Q: What does HSE06 on r²SCAN geometries give for an O atom (bonded to 1 In and 2 Ga; 3.04 Å from the defect) at interstitial H (charge -1; as a hydroxyl; nearest metals Ga at 2.5 Å, In at 2.7 Å, In at 2.8 Å, In at 3.2 Å and Ga at 3.2 Å) in non-crystalline In–Ga–Zn oxide with [In]:[Ga]:[Zn] = 1:4:1 (remark: such values missed their lab check; a learned potential made the glass; metals trap two of the electrons, and in HSE06 such forms are almost never as stable as charge +1)?
A: The ¹⁷O C_Q is 6.03 MHz.

Task: estimate the DD-PBE0 on HSE06 geometries result for the complex formed by substitutional F on the O site and substitutional Sr on the Zr site (FO–SrZr) in monoclinic zirconia in No. 14 (charge 0, spin 1/2, on the O site with 3 Zr at a mean 2.09 Å, about C1 symmetry, nucleus: Zr with 7 O at 1.99 to 2.37 Å, 2.12 Å from the atom with the most spin) (remark: this charge is never the stable one; the isotropic part is numerically unsure by about 3 MHz; the isotropic part lacks core polarization).
Answer: isotropic component of the ⁹¹Zr hyperfine tensor 13.5 MHz

Q: What does rev-vdW-DF2 on r²SCAN+rVV10 geometries give for the reaction Nb-O + H2S → Nb-SH + H-O of one molecule with one Nb-O bond in glassy Nb2O5 (attack on the Nb of an NbO5 unit at one 2.01 Å bond chosen for a low saddle point, leaving O shared by 2 Nb with a bridging angle of 151°) (remark: barely checked against measurements; a learned potential made the glass; other bonds change too; probably about 0.2 eV too low, to judge by coupled cluster on molecules; the search is unsure in glasses with a metal; the attacked bond doesn't fully break)?
A: The transition-state energy relative to the gas-phase molecule and pristine glass is 0.21 eV and the E_a (from the molecule's lowest state next to the bond) is 0.39 eV.

Task: estimate the PBE0-D3(BJ) on r²SCAN+rVV10 geometries result for the reaction B-O + H2 → B-H + H-O of one molecule with one B-O bond in borosilicate glass with four B to 15 Si (modelled as Si30B8O72) (at one 1.37 Å bond picked for a low transition state, with the attacked B bonded to 3 O, and the leaving O to 1 B and 1 Si at an angle of 125° to the bond) (remark: the same calculation in r2SCAN+rVV10 missed its lab check on reaction energies; the glass is a bond-switching model; the attacked bond doesn't fully break).
Answer: E(product) − E(empty glass) − E(free molecule) 0.82 eV

Q: What does RPBE ΔSCF on r²SCAN+rVV10 geometries give for a Cl atom (bonded to Hf, and to Cu of the surface; one of 4 alike) of intact adsorbed HfCl4 on clean Cu(100) (at a coverage of 0.99/nm²) (remark: its lab check passed, but had no case like this)?
A: The Cl 2p3/2 BE (vs. E_F, one-point calibration to experiment) is 198.75 eV.

Task: estimate the transition-state theory on r²SCAN+rVV10 result for the reaction Mg-O + NH3 → Mg-NH2 + H-O of one molecule with one Mg-O bond in amorphous CaMgSi2O6 (at one 1.99 Å bond picked as typical, with the attacked Mg bonded to 5 O, and the leaving O to 1 Si, 1 Mg and 1 Ca at angles of 101° and 114° to the bond) (remark: not checked against measurements; a learned potential made the glass; other bonds change too; may be several orders of magnitude too high; the search is unsure in glasses with a metal; the product is barely a minimum; no tunnelling or back reaction).
Answer: log10(r/s⁻¹) for the per-bond rate r at 25 °C and an equilibrium gas pressure of 1 bar -26.7

Task: estimate the r²SCAN+rVV10 result for Cu_Al at the CSL interface between Al3Sc(111) and bilayer graphene (area per solute 0.87 nm², commensurate at 3:16 surface cells, twist angle of 30°, in-plane strains of 1.8% and 1.8% in the graphene) (remark: not checked against measurements; an idealized interface, with no sites tried inside the graphene).
Answer: free-surface segregation energy from a substitutional site in bulk Al3Sc (negative if bound), solute on the Al3Sc fracture surface 0.48 eV

Q: What does HSE06 on r²SCAN geometries give for AlP (F-43m) with Ge on 3.12% of the P sites (7.6×10²⁰ cm⁻³) (periodic array of neutral dopants, at the undoped r2SCAN lattice, site symmetry -43m, no spin-orbit coupling) (remark: not checked against measurements; another form is close in energy, and other methods may prefer it; its carriers are neither clearly free nor bound)?
A: The host-core-aligned shift of the conduction band minimum (CBM) with doping is 0.028 eV, the Bloch character retained by the conduction band edge is 99 % and the Ge character at the bottom of the conduction band is 1.2 %.